{"compound": "Nb₂Co₈NiGa", "space_group": "#156", "method": "r2SCAN meta-GGA", "DOS within ~0.4 eV of E_F [states/eV per atom]": 1.020, "DOS spin polarization near E_F [%]": -39.66, "max. atomic spin moment m_s [μ_B]": 1.918}